formula	symmetry	theory	volume [Å³/atom]
magnesium monohydride (MgH)	P3̄m1	r2SCAN	12.4